{"compound": "Ru2Si", "space_group": "Fm-3m", "method": "HSEsol", "density of states within about 0.2 eV of the Fermi energy [states/eV per atom]": 0.808, "mean Fermi velocity ⟨v_F⟩ [10⁵ m/s]": 6.589}